Computed values

Ti4C2GeCd [P-6m2, hexagonal] by SCAN -> density of states within about 0.2 eV of the Fermi level 0.388 states/eV per atom
La2Sc3P4As [Imm2, orthorhombic], +1.6% biaxial strain in the (010) plane by MN15-L -> density of states within about 0.2 eV of the Fermi level 0.071 states/eV per atom
InGeSb [R-3m, rhombohedral] by DFT (LDA) -> density of states within about 0.2 eV of the Fermi level 0.198 states/eV per atom
η-Hf3N2 [R-3m] by OFR2 -> density of states within about 0.2 eV of the Fermi level 0.288 states/eV per atom